Ga3PAs2 (Cm), Cm order
functional: PBE+D3(BJ)
remark: doubtful: it includes the strain energy of another functional's geometry
energy per atom referenced to the Imm2 atomic arrangement: 2.202 meV atom⁻¹

Al2ScGaO6 (Pmma, No. 51), Pmma-ordered, unlike-pair fraction 33%
functional: LDA
remark: doubtful: it includes the strain energy of another functional's geometry
energy per atom referenced to the Imm2 atomic arrangement: -4.034 meV atom⁻¹